First-principles data

ωB97X-D3(BJ) run on gaseous SiHClBr2, name: dibromochlorosilane finished: Hirshfeld charge of the silicon atom = 0.30 e, Hirshfeld charge of the hydrogen atom = -0.05 e, Hirshfeld charge of the chlorine atom = -0.10 e, partial charge per Br atom (Hirshfeld) = -0.08 e
ωB97X-D3(BJ) run on gaseous SiI(OMe)⁻, doublet, anion of: iodo(methoxo)silicon finished: Hirshfeld charge of the silicon atom = -0.22 e, Hirshfeld charge of the iodine atom = -0.44 e, methoxy group Hirshfeld charge q(OMe) = -0.33 e, Hirshfeld spin population ρ_spin(Si) = 0.81, Hirshfeld spin population ρ_spin(I) = 0.08, methoxido ligand spin population from Hirshfeld analysis = 0.11
ωB97X-D3(BJ) run on gaseous SiH(NMe2)⁻, doublet, anion of: (dimethylamido)hydridosilicon (remark: more diffuse functions might bind the anion more; the ion is at best metastable) finished: Hirshfeld charge of the silicon atom = -0.45 e, charge from Hirshfeld population analysis on the lone H bound to the central Si = -0.16 e, dimethylamido ligand charge (Hirshfeld) = -0.39 e, Hirshfeld spin population ρ_spin(Si) = 0.79, Hirshfeld spin population on the terminal H atom bonded to the central Si = 0.04, NMe2 Hirshfeld spin population = 0.17
ωB97X-D3(BJ) run on gaseous SiH3(NC4H8)⁺, doublet, cation of: (pyrrolidino)silane finished: Hirshfeld charge of the silicon atom = 0.48 e, Hirshfeld charge q per single-atom H ligand on the central Si = -0.03 e, Hirshfeld charge on the pyrrolidino ligand = 0.61 e, Hirshfeld spin population ρ_spin(Si) = 0.04, Hirshfeld ρs per terminal H at the central Si = 0.03, Hirshfeld spin population on the pyrrolidino ligand = 0.93
ωB97X-D3(BJ) run on gaseous Si(tBu)F2⁺, singlet, cation of: (tert-butyl)difluorosilicon finished: Hirshfeld charge of the silicon atom = 0.86 e, net Hirshfeld charge on the tert-butyl fragment = 0.35 e, partial charge per F atom (Hirshfeld) = -0.10 e
ωB97X-D3(BJ) run on gaseous SiH(NsBu2)⁻, doublet, anion of: (di-sec-butylamido)hydridosilicon (remark: more diffuse functions might bind the anion more) finished: Hirshfeld charge of the silicon atom = -0.39 e, charge from Hirshfeld population analysis on the lone H bound to the central Si = -0.15 e, Hirshfeld charge on the di-sec-butylamido ligand = -0.46 e, Hirshfeld spin population ρ_spin(Si) = 0.75, Hirshfeld spin population on the terminal H atom bonded to the central Si = 0.04, Hirshfeld spin population on the di-sec-butylamido ligand = 0.21
ωB97X-D3(BJ) run on gaseous SiEt(NMe2)3, name: tris(dimethylamino)(ethyl)silane finished: Hirshfeld charge of the silicon atom = 0.44 e, Hirshfeld charge of the ethyl ligand = -0.09 e, stockholder (Hirshfeld) charge on each dimethylamido ligand = -0.12 e
ωB97X-D3(BJ) run on gaseous SiPhCl3⁻, doublet, anion of: trichloro(phenyl)silane finished: Hirshfeld charge of the silicon atom = 0.18 e, Hirshfeld charge on the phenyl ligand = -0.31 e, minimum Hirshfeld charge on a single Cl atom = -0.33 e, highest net charge on an individual chlorine atom from Hirshfeld population analysis = -0.22 e, Hirshfeld spin population ρ_spin(Si) = 0.55, Hirshfeld spin population on the phenyl ligand = 0.05
ωB97X-D3(BJ) run on gaseous SiMe2Ph⁺, singlet, cation of: dimethyl(phenyl)silicon finished: Hirshfeld charge of the silicon atom = 0.65 e, Hirshfeld charge q(CH3) of each methyl ligand = 0.07 e, Hirshfeld charge on the phenyl ligand = 0.21 e
ωB97X-D3(BJ) run on gaseous SiH2(OtBu), name: (tert-butoxo)dihydridosilicon finished: Hirshfeld charge of the silicon atom = 0.26 e, Hirshfeld charge q per single-atom H ligand on the central Si = -0.07 e, Hirshfeld (stockholder) charge of the t-butoxy moiety = -0.10 e, Hirshfeld spin population ρ_spin(Si) = 0.75, Hirshfeld ρs per terminal H at the central Si = 0.06, tert-butoxo ligand spin population (Hirshfeld analysis) = 0.12
ωB97X-D3(BJ) run on gaseous SiFCl3⁺, doublet, cation of: trichlorofluorosilane finished: Hirshfeld charge of the silicon atom = 0.54 e, Hirshfeld charge of the fluorine atom = -0.12 e, minimum Hirshfeld charge on a single Cl atom = 0.09 e, highest net charge on an individual chlorine atom from Hirshfeld population analysis = 0.24 e, Hirshfeld spin population ρ_spin(Si) = 0.01, Hirshfeld spin population ρ_spin(F) = 0.00
ωB97X-D3(BJ) run on gaseous SiBrI3, name: bromotriiodosilane finished: Hirshfeld charge of the silicon atom = 0.18 e, Hirshfeld charge of the bromine atom = -0.07 e, partial charge per I atom (Hirshfeld) = -0.04 e
ωB97X-D3(BJ) run on gaseous SiEt(OMe)3, name: ethyltrimethoxysilane finished: Hirshfeld charge of the silicon atom = 0.51 e, Hirshfeld charge of the ethyl ligand = -0.07 e, net Hirshfeld charge per methoxo group = -0.15 e
ωB97X-D3(BJ) run on gaseous SiCl3(NHtBu), name: (tert-butylamino)trichlorosilane finished: Hirshfeld charge of the silicon atom = 0.38 e, partial charge per Cl atom (Hirshfeld) = -0.12 e, Hirshfeld charge on the tert-butylamido ligand = -0.04 e
ωB97X-D3(BJ) run on gaseous SiCl(OMe), name: chloro(methoxo)silicon finished: Hirshfeld charge of the silicon atom = 0.30 e, Hirshfeld charge of the chlorine atom = -0.17 e, methoxy group Hirshfeld charge q(OMe) = -0.12 e
ωB97X-D3(BJ) run on gaseous SiCl3(dmp), name: trichloro(3-dimethylaminopropyl)silane finished: Hirshfeld charge of the silicon atom = 0.35 e, minimum Hirshfeld charge on a single Cl atom = -0.15 e, highest net charge on an individual chlorine atom from Hirshfeld population analysis = -0.10 e, Hirshfeld charge on the 3-dimethylaminopropyl ligand = 0.01 e